Calculated properties

In-Zn-O in the amorphous phase (In:Zn at. ratio 1:5), Zn atom (bonded to 5 O; to 4 O without the defect; 2.57 Å from the defect) at an O vacancy holding two H (charge +2; as one H on metal and a hydroxyl; the missing O was bonded to 2 In and 2 Zn; nearest metals Zn at 1.9 Å, Zn at 1.9 Å, In at 2.6 Å, In at 2.9 Å and Zn at 3.3 Å)
functional: HSE06 on r2SCAN geometries
remark: such values missed their lab check; a learned potential made the glass
QCC C_Q for Zn-67: 17.6 MHz

In-Zn-O in the amorphous phase (In:Zn at. ratio 2:1), Zn atom (bonded to 3 O and 1 H; to 4 O without the defect; 1.67 Å from the defect) at interstitial H (charge -1; as H on metal; nearest metals Zn at 1.6 Å, Zn at 1.7 Å, In at 2.9 Å, In at 3.3 Å and Zn at 3.6 Å)
functional: HSE06 on r2SCAN geometries
remark: such values missed their lab check; a learned potential made the glass; usually not the lowest form at this charge; includes a lasting rearrangement of the glass
QCC C_Q for Zn-67: -11.3 MHz

Ga-Zn-O in the amorphous phase (Ga:Zn at. ratio 2:1), Zn atom (bonded to 4 O; 3.52 Å from the defect) at an O vacancy (charge +2; the missing O was bonded to 2 Ga and 2 Zn; nearest metals Ga at 2.1 Å, Zn at 2.2 Å, Ga at 2.4 Å, Ga at 3.5 Å and Zn at 3.5 Å)
functional: HSE06 on r2SCAN geometries
remark: such values missed their lab check; a learned potential made the glass; includes a lasting rearrangement of the glass
QCC C_Q for Zn-67: 25.5 MHz

amorphous In-Ga-Zn-O (In:Ga:Zn = 2:1:2), Zn atom (bonded to 4 O; 3.27 Å from the defect) at an O vacancy holding two H (charge 0; as two H on metals; the missing O was bonded to 1 In, 1 Ga and 1 Zn; nearest metals Ga at 1.7 Å, Zn at 2.1 Å, In at 2.2 Å, Zn at 3.4 Å and Ga at 3.5 Å)
functional: DFT-r2SCAN
remark: such values missed their lab check; a learned potential made the glass
QCC C_Q for Zn-67: -20.1 MHz
EFG asymmetry parameter η: 0.57